Computed values

According to DFT (r2SCAN), Cs3RbTc2O8 in C2/m, #12 has an electron effective mass of 3.50 electron masses.